Computed values

Li3U3VSe8 (R-3m) / r2SCAN / μ_U: 2.31 Bohr magnetons / μ_V: 2.36 Bohr magnetons
BaMgBiSb (I4/mmm) / r²SCAN+rVV10 / reflectivity (450 nm): 41 % / reflectivity (550 nm): 29 % / reflectivity (633 nm): 23 % / reflectivity (650 nm): 22 %